Cl-covered α-cristobalite SiO2(101) (Cl coverage = 4.9 nm⁻²), reacted O3 (turned into ClO3 (with Cl from the slab, on Si)), at a coverage of 0.61/nm² by r2SCAN on r2SCAN+rVV10 geometries (remark: other products may be lower) => ΔE_vac relative to the adsorbate-free surface 0.04 eV